{"formula": "amorphous HfO2 with 6.7 OH per nm²", "case": "reaction [C2H3O2]* + HfCp(OMe)3 → OMe* + [C2H3O2]Hf(C5H5)(OMe)2* (HfCp(OMe)3 = (cyclopentadienyl)trimethoxohafnium) at a full inhibitor layer of acetic acid (bound by AcOH + OH* → C2H3O2* + H2O; 6.7 per nm²), less one molecule per cell,, 1.19 nm² cell, gas at 10 Pa", "xc": "transition-state theory on r2SCAN+rVV10", "remark": "not checked against measurements; a higher saddle may lie on the way; an unconfirmed saddle; one patch of a glass that a learned potential made; with estimated vibrations", "log10 of the net rate per site in s⁻¹ at 150 °C, ignoring competing reactions": -11.9, "log10 of the net rate per site in s⁻¹ at 250 °C, ignoring competing reactions": -11.0, "log10 of the net rate per site in s⁻¹ at 350 °C, ignoring competing reactions": -10.5}
{"formula": "clean Cu(111)", "case": "reaction [C8H17O3P]H* + Hf(NMe2)4 → [C8H17O3P]Hf(NMe2)3* + HNMe2 (Hf(NMe2)4 = tetrakis(dimethylamido)hafnium) at a full inhibitor layer of octylphosphonic acid (bound by OctPO3H2 → PC8H18O3* + ½ H2; 5.4 per nm²), less one molecule per cell,, supercell area 1.48 nm², p_gas = 10 Pa", "xc": "transition-state theory on optB88-vdW//r2SCAN+rVV10", "remark": "not checked against measurements; from a constrained structure, not a true saddle; the reference layer relaxed to a lower form; with estimated vibrations", "Arrhenius activation energy of the reaction from the adsorbed state at 250 °C [eV]": 4.46, "log10 of the surface reaction rate constant relative to the adsorbed state, k in s⁻¹, T = 250 °C": -33.1, "log10 of the probability of reaction per gas-surface collision at 250 °C": -46.5}